Simulation summary

Formula & Symmetry & Method & Remark & Static ε$_{r}$ \\
\hline
InAl$_{5}$As$_{6}$ & P3m1 & DFT-PBEsol & doubtful & 12.5 \\